Calculated properties

Formula	Space group	Case	Functional	Remark	Result
rhombohedral CsAuF6	R-3m	biaxially strained by +1% in the (0001) plane, cell otherwise fixed	HSE06	-	theoretical minimum direct band gap 4.765 eV
orthorhombic ordered Hf1.5ZrTi0.5Sn	Fmmm	-	LDA	-	formation energy -0.34 eV/atom
tetragonal Y2CuZnAs2O2	P-4m2	ε_biax = +0.8% in the (110) plane	r²SCAN	-	V/N 17.0 Å³ per atom
Hf2Pt2AlSb	I-42d	-	LDA	doubtful: it includes the strain energy of another functional's geometry	formation energy -0.99 eV/atom
tetragonal KHCl2	I4/mcm	-	PBEsol	-	formation energy -1.32 eV/atom
La4Sc	R-3m	at 1.5 GPa	r²SCAN	without LO-TO splitting	highest Γ-point phonon frequency 152 1/cm
MnGa2	P4/mmm	-	LDA	without LO-TO splitting	highest Γ-point phonon frequency 324 1/cm
trigonal ordered BeHg0.5Zn0.5S2	P3m1	-	PBEsol	-	lowest optical-branch frequency at the BZ center (negative for an imaginary mode) 30.95 1/cm